r2SCAN+rVV10 gives AgAu (112̄0) [P6̄m2] (8.6 Å slab) (remark: doubtful: it includes the strain energy of another functional's geometry) a surface energy of 1.35 J/m2.
GGA-PBEsol predicts that CuAuSi (110) [F4̄3m] (10.1 Å slab) has a work function of 4.74 eV.
HSE predicts that CuYSTe (010) [P2₁/c] (3.7 Å slab) has a surface energy of 0.57 J/m2.
PBE0@PBE predicts that KH [Fm-3m] has a calculated widest gap near the Fermi level of 5.229 eV and a calculated gap between filled and empty levels of 5.229 eV.
r²SCAN predicts that CrB-type VB (100) [Cmcm] (4.5 Å slab) has a density of states within about 0.2 eV of the Fermi level of 0.761 states/eV per atom.
GGA-PBEsol predicts that the (0001) surface of U2N3 [P-3m1] (17.0 Å film) has a net moment of 0.60 μB/atom.
r2SCAN+SOC predicts that Ga₃PAs₂ (110) [Cmc2₁] (11.6 Å slab) has an electron affinity of 3.78 eV.
HSE predicts that the (010) surface of FeIr3Zn2 [Cmmm] (19.0 Å film) has a work function of 4.92 eV.
HSE gives aluminum on the manganese site (8-fold site) in Mn₂La₃Sb₃O₁₄ [R3̄m] (sublattice concentration 1/4) (remark: doubtful: the moment doesn't fit the electron count, so bands are partly filled on this k-mesh) a calculated widest gap near the Fermi level of 2.009 eV, a calculated gap between filled and empty levels of 0.000 eV, a net spin moment of the cell of 15 μB and a largest spin moment on one atom of 4.454 μB.
r2SCAN+SOC gives the (110) surface of BaPdO3 [C2/m] (9.7 Å film) an ionization energy of 3.98 eV.
GGA-PBEsol gives niobium on the molybdenum site (site 3 of 3) in Mo₆W [I4/mmm] (doped with 3.33% niobium) a density of states within about 0.4 eV of the Fermi level of 0.591 states/eV per atom.
HSE predicts that silver on a lattice site in fcc Ir [Fm3̄m] (doped with 3.7% silver) has a density of states within about 0.4 eV of the Fermi level of 0.750 states/eV per atom.
r2SCAN+SOC gives the (100) surface of V2Mo13 [P-1] (10.2 Å film) (remark: doubtful: it includes the strain energy of another functional's geometry) a surface energy of 3.37 J/m2.
GGA-PBEsol gives a (100) film of Ta7Mo (about 9 Å thick ({110} on the underlying cubic axes), with W for the outermost Mo) a work function of 4.83 eV.
GGA-PBEsol gives chlorine on the oxygen site (site 2 of 4) in Ta₂ZrBa₃O₉ [P4/mmm] (sublattice concentration 1/18) a density of states within about 0.4 eV of the Fermi level of 0.216 states/eV per atom.
BEEF-vdW gives BiCa [P4/mmm] a density of states within about 0.2 eV of the Fermi level of 0.410 states/eV per atom and a mean Fermi velocity of 10.05 10⁵ m/s.
HSE predicts that carbon on the nitrogen site in TiZrN [Pmmn] (sublattice concentration 1/8) has a substitution energy of 1.57 eV.
r²SCAN predicts that Cu₄SiGeTe₆ [Cm] has a volume of 26.4 Å³/atom.
r²SCAN predicts that the (010) surface of Rh3Zn2Al [Cmmm] (6.3 Å film) has a work function of 4.85 eV.
HSE predicts that Al₄Ca (100) [I4/mmm] (6.4 Å slab) has a work function of 4.17 eV.
rev-vdW-DF2 predicts that IrLi₈O₆ [R3̄] has a density of states within about 0.4 eV of the Fermi level of 0.337 states/eV per atom, a spin polarisation near the Fermi level of -41.65 % and a largest spin moment on one atom of 0.630 μB.
GGA-PBEsol predicts that Al₅PtCo₄ (110) [P4/mmm] (7.9 Å slab) has a net moment of 0.13 μB/atom.
HSE03 gives neutral antisite gallium on the tellurium sublattice (site 6 of 6) in a sheet of Ga₂InTe₃ (36 atoms/cell) (remark: doubtful) an electron affinity of 4.64 eV.
GGA-PBEsol predicts that the neutral copper vacancy in CuTa₃ [Pm3̄n] (32 atoms/cell) has a density of states within about 0.4 eV of the Fermi level of 1.122 states/eV per atom.